Calculated properties

[r2SCAN meta-GGA] Sc2MgO (0001) [P63/mmc]: surface energy σ = 1.2 J/m2